Formula & Case & Theory & Remark & Result \\
\hline
TMS-functionalized α-cristobalite SiO$_{2}$(101) with 2.4 O-TMS and 2.4 OH per nm² & surface C atom (bonded to 3 H, and to Si of the adsorbate; 1.0 Å below the adsorbate-free surface's top heavy atom) beside reacted SiH2 (turned into CH5Si (with CH3 from the slab, on Si)), areal coverage of 0.61 per square nanometer & HSE06 ΔSCF on r2SCAN+rVV10 geometries & its lab check passed, but had no case like this; one of several forms of this termination; other products may be lower & C 1s core ionization energy (relative to the vacuum level of the surface with no adsorbate, calibrated using one experimental peak) 288.86 eV \\
silicon (100) surface (2×1) whose dimers each carry one hydrogen atom and one OH group, with all the groups on the same side of the row & C atom (in a molecule with no bond to the surface; bonded to 3 H and S) of intact adsorbed MeSO3H, areal coverage of 0.85 per square nanometer & r2SCAN ΔSCF on r2SCAN+rVV10 geometries & its lab check passed, but had no case like this; the surface is metastable, as it has a lower form; at best metastable, as a reacted form is lower & C 1s core ionization energy (relative to the vacuum level of the surface with no adsorbate, calibrated using one experimental peak) 291.04 eV \\
clean (101)-oriented anatase-type TiO$_{2}$ surface & C atom (bonded to 3 H and C; one of 4 alike) of intact adsorbed SiH3(NiPr2), areal coverage of 0.86 per square nanometer & r2SCAN ΔSCF on r2SCAN+rVV10 geometries & its lab check passed, but had no case like this & C 1s core ionization energy (relative to the vacuum level of the surface with no adsorbate, calibrated using one experimental peak) 290.11 eV \\
bare Mo(110) & C atom (bonded to H, 2 C and Ni, and to Mo of the surface; one of 2 alike) of intact adsorbed NiCp2, coverage 0.89 per nm² & r2SCAN ΔSCF on r2SCAN+rVV10 geometries & its lab check passed, but had no case like this; partly dissociated, with a bond stretched by over 18%; at best metastable, as a reacted form is lower & BE(C 1s) relative to the Fermi edge with single-line experimental calibration 284.11 eV \\
ZrO$_{2}$($\bar{1}$11) (monoclinic, hydroxylated, bridging OH at 4.5 nm⁻²) & C atom (bonded to 3 C) of intact adsorbed benzaldehyde, areal coverage of 0.75 per square nanometer & PBEsol ΔSCF on r2SCAN+rVV10 geometries & its lab check passed, but had no case like this; a bond of the surface opens & C 1s core ionization energy (relative to the vacuum level of the surface with no adsorbate, calibrated using one experimental peak) 289.61 eV \\
pristine NiSi(010) in the Pnma setting with b as the smallest lattice parameter & C atom (bonded to N and 3 C) of intact adsorbed Ta(NtBu)(NEt2)3, areal coverage of 0.44 per square nanometer & r2SCAN ΔSCF on r2SCAN+rVV10 geometries & its lab check passed, but had no case like this; the thin slab distorts; the surface is metastable, as it has a lower form; the hole is probably overscreened in this small cell; a charge-transfer final state, so the main line may lie higher & BE(C 1s) relative to the Fermi edge with single-line experimental calibration 286.61 eV \\
hydroxylated monoclinic HfO2(001), with 7.6 bridging OH per nm² & C atom (bonded to 3 H and N; one of 8 alike) of intact adsorbed Hf(NMe2)4, coverage 0.95 per nm² & HSE06 ΔSCF on r2SCAN+rVV10 geometries & its lab check passed, but had no case like this; at best metastable, as a reacted form is lower & C 1s core ionization energy (relative to the vacuum level of the surface with no adsorbate, calibrated using one experimental peak) 290.41 eV \\
uncovered (111) face of copper & C atom (bonded to 2 H and 2 C) of intact adsorbed (3-aminopropyl)triethoxysilane, areal coverage of 0.67 per square nanometer & RPBE ΔSCF on r2SCAN+rVV10 geometries & its lab check passed, but had no case like this & BE(C 1s) relative to the Fermi edge with single-line experimental calibration 284.95 eV \\
OH-terminated amorphous Al$_{2}$O$_{3}$ (7.2 OH nm⁻²) & C atom (in a molecule with no bond to the surface; bonded to 2 H, N and C; one of 2 alike) of intact adsorbed SiMe3(NEt2), areal coverage of 0.90 per square nanometer & r2SCAN ΔSCF on r2SCAN+rVV10 geometries & its lab check passed, but had no case like this; one small patch, and a learned potential made the glass; the surface is metastable, as it has a lower form & C 1s core ionization energy (relative to the vacuum level of the surface with no adsorbate, calibrated using one experimental peak) 290.73 eV \\
uncovered (0001) face of cobalt & C atom (bonded to 3 H and C) of intact adsorbed BuSH, areal coverage of 1.19 per square nanometer & r2SCAN ΔSCF on r2SCAN+rVV10 geometries & its lab check passed, but had no case like this; at best metastable, as a reacted form is lower; the hole is probably overscreened in this small cell & BE(C 1s) relative to the Fermi edge with single-line experimental calibration 284.98 eV \\
OH-terminated β-Ga$_{2}$O$_{3}$(010) with 5.8 terminal and 5.8 bridging hydroxyls per nm² & C atom (in C2H3O2; bonded to 2 O and C) of the adsorbed product of the step OH* + AcOH → OAc* + H2O, areal coverage of 0.73 per square nanometer & HSE06 ΔSCF on r2SCAN+rVV10 geometries & its lab check passed, but had no case like this; the product may have lower forms; less sure, as electrons probably drifted into a level that the hole pulls down & C 1s core ionization energy (relative to the vacuum level of the surface with no adsorbate, calibrated using one experimental peak) 294.12 eV \\
hydroxylated wurtzite ZnO(0001), with 5.6 bridging OH per nm² & C atom (in C2H5; bonded to 3 H and C) of reacted AlEt3 (split into C4H10Al (on O) and C2H5 (on Zn)), coverage 0.92 per nm² & r2SCAN ΔSCF on r2SCAN+rVV10 geometries & its lab check passed, but had no case like this; the slab has an unscreened polarization field; the slab's own field lowers the top's lines by roughly 0.2 eV against the substrate's; other products may be lower & C 1s core ionization energy (relative to the vacuum level of the surface with no adsorbate, calibrated using one experimental peak) 287.62 eV \\
uncovered (111) face of platinum & C atom (in C11H10Co2O5; bonded to 2 C and 2 Co) of the adsorbed product of the step CCTBA → CO* + C11H10Co2O5* (CCTBA dissociates at its Co-C bond), areal coverage of 0.94 per square nanometer & PBEsol ΔSCF on r2SCAN+rVV10 geometries & its lab check passed, but had no case like this; the program warned about the relaxation's electronic state; the product may have lower forms & BE(C 1s) relative to the Fermi edge with single-line experimental calibration 283.56 eV \\
β-Si$_{3}$N$_{4}$(0001) (6.0 NH$_{2}$/nm², 6.0 NH/nm²) & C atom (in C4H10O2Sb; bonded to 3 H and C; one of 2 alike) of the adsorbed product of the step N-H* + Sb(OEt)3 → N-Sb(OEt)2* + EtOH, areal coverage of 0.67 per square nanometer & r2SCAN ΔSCF on r2SCAN+rVV10 geometries & its lab check passed, but had no case like this; the product may have lower forms; less sure, as electrons probably drifted into a level that the hole pulls down & C 1s core ionization energy (relative to the vacuum level of the surface with no adsorbate, calibrated using one experimental peak) 289.14 eV \\
buckled-dimer Si$_{0.5}$Ge$_{0.5}$(100)p(2×2) surface without adsorbates & C atom (bonded to 3 H and N; one of 8 alike) of intact adsorbed Hf(NMe2)4, areal coverage of 0.82 per square nanometer & r2SCAN ΔSCF on r2SCAN+rVV10 geometries & its lab check passed, but had no case like this; one random arrangement of the alloy; a bond of the surface opens & C 1s core ionization energy (relative to the vacuum level of the surface with no adsorbate, calibrated using one experimental peak) 290.90 eV \\
germanium (100) surface (2×1) whose dimers each carry one hydrogen atom and one OH group, with all the groups on the same side of the row & C atom (in C2H5; bonded to 3 H and C) of reacted ZnEt2 (split into C2H6OZn (with OH from the slab, on O) and C2H5 (on Ge)), areal coverage of 0.78 per square nanometer & HSE06 ΔSCF on r2SCAN+rVV10 geometries & its lab check passed, but had no case like this; other products may be lower & C 1s core ionization energy (relative to the vacuum level of the surface with no adsorbate, calibrated using one experimental peak) 289.21 eV \\